Computed values

crystal  symmetry  system  theory  remark  result
trinickel aluminide  Pm3̄m, No. 221  vacancies created by randomly removing Ni atoms, 12.0 per 100 lattice sites, or 16% of the Ni sites, begun with parallel moments  PBEsol  any ferromagnetism of this host is weak, and may not be real; a cell changed shape, which a film might not allow  DOS at EF 1.0 states/(eV atom)
Mo2N  I41/amd  free-standing 0.93 nm diameter [100] nanowire, 24 atoms per repeat, as Mo16N8  RPBE on rescaled r²SCAN geometries  -  DOS at EF 0.591 states/(eV atom)
Rh  Fm-3m  randomly placed S atoms on Rh sites, 5.8 per 100 lattice sites  LDA on PBEsol geometries  many defects may have changed form on relaxing  DOS at EF 1.2 states/(eV atom)
TiSi2  Fddd  free-standing 0.87 nm thick (111) film, with a the shortest axis and c the longest, 14 atomic layers, both faces Si-terminated and cut 0.28 Å above the next Si layer, with 4.4 H atoms/nm² adsorbed in an ordered layer on the top face  RPBE on rescaled r²SCAN geometries  -  N(EF) per atom of the conductor 0.443 states/(eV atom)
cobalt disilicide  Fm3̄m, No. 225  randomly distributed substitutional Al on Si sites, 2.9 per 100 lattice sites, or 4% of the Si sites  r²SCAN on PBEsol geometries  -  DOS at EF 0.35 states/(eV atom)
molybdenum  Im3̄m, No. 229  randomly distributed substitutional Ge on Mo sites, 6.0 per 100 lattice sites  LDA on PBEsol geometries  -  DOS at EF 0.58 states/(eV atom)
Ru2Al3  I4/mmm  free-standing 2.14 nm thick (001) film, 15 atomic layers, both faces Al-terminated and cut 1.26 Å above the next Ru layer  RPBE on rescaled r²SCAN geometries  -  DOS at EF 0.231 states/(eV atom)
Cu  Fm-3m  randomly placed As atoms on Cu sites, 2.9 per 100 lattice sites  LDA on PBEsol geometries  -  DOS at EF 0.29 states/(eV atom)